Calculated properties

DFT-r2SCAN predicts that YMnAl (space group Pnma) has a DOS at the Fermi level of 0.33 per eV per atom.

DFT-r2SCAN gives Sr3In2(SeO3)6 (space group R-3c) a VB1–VB2 splitting of 0.00 eV.